We ran rev-vdW-DF2 on CCCH2CH2C(O)O(ads) on Ir(100) and found that its net Bader charge on the adsorbate is -0.91 e, its work function change on adsorption (one adsorbate per 1.19 nm²) is -0.90 eV and its highest harmonic wavenumber of the adsorbate is 3044 cm-1. We ran r2SCAN+rVV10 on Et2Zn on a clean Ru(10-10) surface (intact molecule, surface coverage 1.09 nm^-2) (remark: at best metastable, as a reacted form is lower in r2SCAN+rVV10) and found that its net Bader charge on the adsorbate is -0.02 e and its work function change on adsorption is -1.10 eV. When iPrOH adsorbed on bare GaN(10-10) (intact molecule, surface coverage 1.01 nm^-2) is calculated with r2SCAN+rVV10 (remark: at best metastable, as a reacted form is lower in r2SCAN+rVV10), the net Bader charge on the adsorbate is -0.01 e and the vacuum level shift on adsorption is -0.63 eV. When MoOCl4 on Si-terminated Mo3Si(110) with a preadsorbed CH3 density of 5.9 × 10¹⁴ cm⁻² (A = 1.35 nm²) is calculated with rev-vdW-DF2 (remark: the layer rearranges into a higher form than its reference, and a lower one may exist), the net Bader charge on the adsorbate is -1.24 e, the work function change on adsorption is 0.79 eV and the highest harmonic wavenumber of the adsorbate is 977 cm-1. We ran rev-vdW-DF2 on Ni(CO)3 surface species on a NiAl(100) slab with aluminum termination (remark: some starts fell apart, so it may be short-lived) and found that its net Bader charge on the adsorbate is -1.83 e, its work function change on adsorption (one adsorbate per 1.0 nm²) is 0.70 eV and its highest harmonic wavenumber of the adsorbate is 2001 cm-1. We ran rev-vdW-DF2 on chd adsorbed on Mo(110) precovered with 10.7 O per nm² (1.12 nm² cell, chd: 1,3-cyclohexadiene) (remark: the layer rearranges into a higher form than its reference, and a lower one may exist; the layer has a lower arrangement that the search missed) and found that its net Bader charge on the adsorbate is -0.47 e, its work function change on adsorption is -0.84 eV and its highest harmonic wavenumber of the adsorbate is 3074 cm-1. We ran rev-vdW-DF2 on Rh(acac)(CO)2 adsorbed on Rh(211) precovered with 7.9 NH per nm² (1.78 nm² cell, acac: acetylacetonate) and found that its net Bader charge on the adsorbate is -0.56 e, its work function change on adsorption is 0.44 eV and its highest harmonic wavenumber of the adsorbate is 3100 cm-1. When CH3 adsorbed on Si-terminated C54-TiSi2(111) precovered with 3.9 (Cp) per nm² (A = 1.82 nm²) is calculated with rev-vdW-DF2 (remark: the layer has a lower arrangement that the search missed), the net Bader charge on the adsorbate is -0.62 e, the work function change on adsorption is -0.15 eV and the highest harmonic wavenumber of the adsorbate is 3018 cm-1. We ran rev-vdW-DF2 on an adsorbed F atom on the Al-terminated Al3Ta(110) surface precovered with 2.9 C2H5/nm² (A = 1.4 nm²) and found that its net Bader charge on the adsorbate is -0.99 e, its work function change on adsorption is 0.05 eV and its highest harmonic wavenumber of the adsorbate is 356 cm-1. When WF6 adsorbed at a fluorinated α-Al2O3(1-102) surface carrying 8.2 singly coordinated and 8.2 bridging F atoms per nm² (intact molecule, surface coverage 0.82 nm^-2) is calculated with r2SCAN+rVV10 (remark: the surface is metastable, as it has a lower form; a bond of the surface opens), the net Bader charge on the adsorbate is 0.03 e and the vacuum level shift on adsorption is -2.40 eV. We ran rev-vdW-DF2 on an additional adsorbed H atom on IrSi(011) (setting b < a < c) with Si termination and a precoverage of 12.7 H per nm² (A = 1.57 nm²) and found that its net Bader charge on the adsorbate is -0.07 e, its work function change on adsorption is -0.02 eV and its highest harmonic wavenumber of the adsorbate is 2114 cm-1. When Al(N(CH3)2)3 adsorbed on Al/Sc-terminated Al3Sc(111) precovered with 10.3 Sc per nm² (A = 2.03 nm²) is calculated with rev-vdW-DF2 (remark: the surface itself rearranges), the net Bader charge on the adsorbate is -1.54 e, the work function change on adsorption is -0.61 eV and the highest harmonic wavenumber of the adsorbate is 3042 cm-1.